{"formula": "PdRu", "sg": "P-3m1", "xc": "HSEsol", "electronic density of states near the Fermi level (within about 0.2 eV) [states/eV per atom]": 0.918}
{"formula": "Ag₇Cu", "sg": "Fm3̄m, #225", "xc": "BEEF-vdW", "electronic density of states near the Fermi level (within about 0.2 eV) [states/eV per atom]": 0.299, "Hill-averaged shear modulus GH [GPa]": 32.77, "Young's modulus (Voigt–Reuss–Hill average) [GPa]": 86.50, "single-crystal elastic constant C11 [GPa]": 104.2, "single-crystal elastic constant C12 [GPa]": 67.94, "single-crystal elastic constant C44 [GPa]": 48.64}
{"formula": "Ta₃Ti₂W₃", "sg": "Immm, #71", "case": "uniaxial [001] strain of +1.6%, laterally clamped", "xc": "r2SCAN", "electronic density of states near the Fermi level (within about 0.2 eV) [states/eV per atom]": 0.976, "E_strain [meV/atom]": 3.765, "applied uniaxial stress (σ > 0 for tension) [GPa]": 4.427}
{"formula": "ZrCoNiCu", "sg": "Pmmm, #47", "xc": "LDA", "electronic density of states near the Fermi level (within about 0.2 eV) [states/eV per atom]": 0.240, "average Fermi velocity [10⁵ m/s]": 3.287}